- Cu1 Pt1 Sr1 Zn1 (R3m): PBEsol wavenumber of the lowest-lying optical phonon at the Brillouin zone centre (negative if imaginary) 69.66 1/cm
- Cu1 Mg1 Rb1 Te2 (I4̄m2): r2SCAN wavenumber of the lowest-lying optical phonon at the Brillouin zone centre (negative if imaginary) 58.45 1/cm